Computed values

* VCu2 (space group Immm, #71): PET-OMat-S (machine-learned potential) bulk modulus K 160 GPa
* Gd3Rb2TlS6 (space group C2/m, #12): HSE06 bulk modulus K 44 GPa
* Zr2Hf3TiO2 (space group Imm2, #44): MACE-MPA-0 (machine-learned potential) bulk modulus K 142 GPa
* Cd2Hg2ZnSe5 (space group Imm2): Stillinger-Weber (force field) bulk modulus K 55 GPa
* Y3Pt2Ga (space group P4/mmm): PBEsol bulk modulus K 96 GPa
* Ta5MoN6 (space group P-6, #174): PET-OMAD-S (machine-learned potential) bulk modulus K 301 GPa
* TaNiAs (space group P-62m): PBEsol bulk modulus K 213 GPa
* Mg4SSe2Te (space group P-4m2, #115): LDA bulk modulus K 50 GPa